We ran r²SCAN on cubic intermetallic Li<sub>3</sub>Ni<sub>3</sub>In<sub>2</sub> (space group Pn-3m, cubic) and found that its formation energy is -0.1 eV per atom.
When LiBC (space group F-43m) is calculated with r²SCAN, the formation energy is 0.2 eV per atom.
When tetragonal cesium iron fluoride CsFeF<sub>4</sub> (space group P4/mmm, tetragonal) is calculated with r²SCANh, the formation energy is -2.9 eV per atom.
When trigonal cesium lithium gallium fluoride Cs<sub>2</sub>LiGaF<sub>6</sub> (space group P-3m1, trigonal) is calculated with HSE, the formation energy is -2.9 eV per atom.
When orthorhombic intermetallic Hf<sub>5</sub>NiOs<sub>4</sub> (space group Cmcm, orthorhombic) is calculated with r²SCAN, the formation energy is -0.7 eV per atom.
When tetragonal scandium rhodium gallium boride Sc<sub>2</sub>Rh<sub>5</sub>GaB<sub>2</sub> (space group P4/mbm, tetragonal) is calculated with GGA-PBE, the formation energy is -0.9 eV per atom.
We ran GGA-PBE on orthorhombic zirconium gallium germanide Zr<sub>2</sub>Ga<sub>7</sub>Ge (space group Imm2, orthorhombic) (non-spin-polarized) and found that its formation energy is -0.4 eV per atom.
When monoclinic Ba<sub>2</sub>TaO<sub>6</sub>B (space group Cc, monoclinic) is calculated with r²SCAN, the formation energy is -3.2 eV per atom.